First-principles data

compound & symmetry & case & method & remark & electron effective mass [mₑ] \\
\hline
ordered Sn0.5Ge0.5O2 & P-42_1m & - & LAK & - & 0.23 \\
HfZr2SiO8 & Cm & - & SCAN & doubtful & 0.98 \\
Al3AsSb2 & P3m1 & -3% biaxial strain in the (10-10) plane & WC & doubtful: the gap is so narrow that the bands may be inverted & 0.11 \\
hafnium zirconium titanium oxide Hf2ZrTiO8 & P-42m & -1.2% biaxial strain in the (001) plane & PW91 & - & 2.04 \\
smithsonite (zinc carbonate) & R-3c & +0.5% biaxial strain in the (0001) plane & DFT (PBEsol) & - & 0.67 \\
mercury zinc telluride Hg2ZnTe3 & C2 & +1% uniaxial strain along [100] & DFT (PBEsol) & - & 0.23 \\
tin magnesium oxide SnMgO2 & - & 2D form, +1% biaxial strain in its plane & GLLB-SC & doubtful & 0.77 \\
V2O5 (vanadium pentoxide) & Pmmn & +2% uniaxial strain along [100] & DFT (LDA) & - & 2.13 \\
Ba2ZrSnO6 & P4/mmm & - & vdW-DF-C09 & - & 0.29 \\
yttrium scandium indium nitride Y2ScInN4 & R3m & -2.4% biaxial strain in the (11-20) plane & DFT (PBEsol) & - & 0.35 \\
Pb6Se5Te & P3m1 & - & revPBE & - & 0.23 \\
Cs3BrI2 & C2/m & - & DFT (PBEsol) & - & 0.28 \\
HfZrC2O8 & I-4m2 & - & DFT (PBE) & - & 1.70 \\
ordered WS1.25Se0.75 & P3m1 & -1% biaxial strain in the (0001) plane & PBE+D3(BJ) & - & 0.51 \\
Pb2ZrTiO6 & Imm2 & +3% shear strain between [010] and [001] & DFT (PBE) & - & 1.03 \\
BaSnHf2O6 & P4/mmm & - & mBJ & - & 0.78 \\